First-principles data

crystal  symmetry  system  functional  surface energy [J/m²]
ZrTi2N3(110) surface  No. 139  8.8-Å-thick slab  GGA-PBE  1.22